crystal  case  functional  remark  result
N replacing O near the interface of an amorphous Al$_{2}$O$_{3}$ layer on amorphous InGaZn$_{4}$O$_{7}$  2.2 angstroms inside the InGaZn$_{4}$O$_{7}$ (amorphous) from interface 1  DFT-r2SCAN  one site in one model; a metastable level in HSE06; the glass itself may hold the carrier; the same calculation in HSE06 missed its lab check  transition level above valence band of amorphous InGaZn4O7 (+1/0) 0.07 eV
C_O with added H near the a-HfO$_{2}$/a-InGaZn$_{4}$O$_{7}$ interface  3.7 angstroms inside the InGaZn$_{4}$O$_{7}$ (amorphous) from interface 1  DFT-HSE06  one site in one model; a metastable level; the glass itself may hold the carrier; includes a wider rearrangement of the stack; this method missed its lab check  transition level above valence band of amorphous InGaZn4O7 (+4/+3) 1.53 eV